DFT results

Calculations on cubic double perovskite RuGdBa2O6 with r2SCAN yield an average Bader volume of Ba of 22.8 Å^3, an average Bader volume of Gd of 13.6 Å^3, an average Bader volume of Ru of 9.6 Å^3 and an average Bader volume of O of 13.3 Å^3. Calculations on ScLiKBr5 (C2/c, #15) with r²SCAN+rVV10 yield a NN Li–Br separation of 2.46 Å, a NN Sc–Br separation of 2.63 Å and a NN K–Br separation of 3.19 Å. With r2SCAN, we obtain for SrAu11Zn (C2/m) a free-carrier plasma frequency of 5.43 eV, a root-mean-square Fermi velocity of 8.91 ×10⁵ m/s, a resistivity–mean free path product (ρλ) of 15.6 ×10⁻¹⁶ Ω m², a minimum plasma energy ħω_p of 4.84 eV, a maximum plasma frequency of 5.87 eV and a resistivity–mean free path product along the best axis of 13.9 ×10⁻¹⁶ Ω m². With r2SCAN, we obtain for Ag4Sc2YSi4 (Immm, #71) an ε″ (interband, 0.5 eV) of 38, an ε″ (interband, 0.75 eV) of 20, an ε″ (interband, 1 eV) of 18, an ε″ (interband, 1.25 eV) of 17, an ε″ (interband, 1.5 eV) of 17 and an ε″ (interband, 2 eV) of 21. Calculations on NaFe2(SO3)2(OH)·H2O (P-1, #2) with r²SCAN+U+rVV10 yield a volume of 11.2 Å³ per atom. Calculations on Ru4Rh3Pt2 (C2/m) with r2SCAN yield a L* of 91, an a* (CIELAB colour) of 0.00, a yellowness (b*) of 1 and a chroma in the CIE L*a*b* colour space of 2. Calculations on MnBi2F8 (C2/m, #12) with r²SCAN+U shifted to the HSE06 gap yield a refractive index in the long-wavelength limit of 1.82, an electronic contribution to the dielectric constant of 3.31, a refractive index n (λ = 589 nm) of 1.85, a Δn (long-wavelength limit) of 0.025, a double refraction for 589 nm light of 0.024 and an Abbe number of 43. With r²SCAN+rVV10, we obtain for NdCeLi2Se4 (P2/m, #10) (remark: 4f levels left out) a convex hull distance ΔE_hull of 13 meV atom⁻¹, a ρ of 5.15 g/cm³ and a net moment μ_net not counting the neodymium 4f electrons of 0.00 μB per formula unit.